When HfCu₅Al₄ (P4/mmm) is calculated with PBEsol, the lowest optical phonon at the zone centre (negative if imaginary) is 68.79 cm⁻¹.
We ran PET-OMat-S (machine-learned potential) on HfRuRhGa (F-43m) and found that its lowest optical phonon at the zone centre (negative if imaginary) is 166.0 cm⁻¹.
When TaMoIr₂ (I4̄m2) (on the lattice of TaFeIr2) is calculated with HSE06, the lowest optical phonon at the zone centre (negative if imaginary) is 115.1 cm⁻¹.
We ran HSE06 on wurtzite ZnS (P63mc) and found that its lowest optical phonon at the zone centre (negative if imaginary) is 72.58 cm⁻¹.
We ran PET-OMat-S (machine-learned potential) on GaZn₂Ge (R3m) and found that its lowest optical phonon at the zone centre (negative if imaginary) is 89.36 cm⁻¹.
When AgInS2 (P-4m2) is calculated with MACE-MPA-0+D3(BJ) (machine-learned potential), the lowest optical phonon at the zone centre (negative if imaginary) is 38.53 cm⁻¹.
We ran HSE06 on MgLaCu (P4/nmm) and found that its lowest optical phonon at the zone centre (negative if imaginary) is 67.29 cm⁻¹.
When HfRu3B (Pm-3m) is calculated with SevenNet-l3i5 (machine-learned potential), the lowest optical phonon at the zone centre (negative if imaginary) is 87.37 cm⁻¹.